The band of the bend of NH bonded to N and two Ru (the higher in wavenumber of 2 such; one mode per cell) at the reacting site after the step N2H4 → NHNH2* + H* (N2H4 dissociates at a bond to H) on Ru(0001) (clean) (1.0 nm² cell) was studied in r2SCAN+rVV10 (remark: not checked against measurements; the product may have lower forms), where its surface-normal component of the infrared intensity per cell equals 0.3 km/mol.

lanthanum-doped Hf$_{0.5}$Zr$_{0.5}$O$_{2}$, monoclinic P21/c polymorph, 12.5% cation-site substitution, 3.12% of O sites vacant as compensation (stress-free, one quasi-random Hf14Zr14La4O62 cell) was studied in r2SCAN+rVV10 (remark: not checked against measurements), where its orientationally averaged ε$_{∞}$ equals 4.65.

Within ωB97M-V/SMD//B3LYP-D4, aqueous acid attack by H$_{3}$O⁺ on cluster-modeled GaN (GaCl$_{2}$(H$_{2}$O)-NH$_{2}$) with hydrolytic Ga-N bond rupture (3 further explicit waters, etchant at 1 mol/L, hydrolysis) (remark: this method missed its lab check; the metal has fewer neighbors than in many solids, so may react far more easily than its film; the metal may hold too few waters; ωB97M-V's barriers on metals are below measured ones) is found to have an in vacuo electronic energy contribution to the free energy of activation at 25 °C of -87.4 kJ mol⁻¹, a continuum solvation contribution to the Gibbs energy of activation at 25 °C of 85.4 kJ mol⁻¹, a zero-point vibrational energy (ZPVE) contribution to the Gibbs energy of activation at 25 °C of 5.2 kJ mol⁻¹, a thermal enthalpy contribution to the Gibbs free energy of activation at 25 °C of -0.8 kJ mol⁻¹ and a -TΔS term in the Gibbs free energy barrier at 25 °C of 54.9 kJ mol⁻¹.

Within r2SCAN with a full core hole, the mean spectrum of 8 random O atoms in In-Ga-Zn oxide (amorphous, 1:1:2 metal atomic ratio) (defect-free, quenched sample 3, 1 eV broadening, energy scale calibrated to ZnO's measured peak) (remark: not checked against measurements; a learned potential made the glass) is found to have a σ$_{peak}$ of the O K-edge absorption (single peak) of 0.98 Mb.

Within r2SCAN+rVV10 on r2SCAN geometries, an extra La atom in organosilicate glass (SiCOH) with one methyl group to three Si (charge +2, Fermi level at mid-gap, mean over cells' lowest sites) (remark: not checked against measurements; the glass is a bond-switching model) is found to have a heat of solution relative to bulk La of -0.20 eV and a solution energy (atomic La reference) of -4.42 eV.

Within optB88-vdW//rev-vdW-DF2, C$_{2}$H$_{6}$* dissociation to C$_{2}$H$_{5}$* + H* at the (111) surface of iridium (remark: the same calculation in rev-vdW-DF2 missed its lab check) is found to have a forward activation barrier from the adsorbed reactant of 0.63 eV and a transition-state energy referenced to the vapour-phase reactant of 0.31 eV.

Within PBE0-D3(BJ)//ωB97X-D3(BJ), gaseous Mo(NtBu)2F2 (name: bis(tert-butylimido)difluoromolybdenum) (remark: not checked against measurements) is found to have a vertical ionization energy of 8.71 eV, an adiabatic ionisation energy of 8.00 eV, a vertical EA of 0.09 eV, an adiabatic EA of 1.13 eV and an anion vertical electron detachment energy (VEDE) of 1.87 eV.

Within DD-PBE0 on HSE06 geometries, a H interstitial defect (H$_{\mathrm{i}}$) in ordered Hf$_{0.5}$Zr$_{0.5}$O$_{2}$ (space group Pc) (polar orthorhombic phase, Hf and Zr in alternate (001) planes, charge 0, spin 1/2, about C1 symmetry, nucleus: Zr with 7 O at 2.10 to 2.29 Å and 1 H at 2.56 Å, with the most spin) (remark: hardly checked against measurements for such a metal; this charge is never the stable one; much of the isotropic part may be the PAW potential's error; the isotropic part is numerically unsure by about 3 MHz; the orbital term is left out, and may be large; the isotropic part lacks core polarization) is found to have an a$_{iso}$(⁹¹Zr) of 46.3 MHz.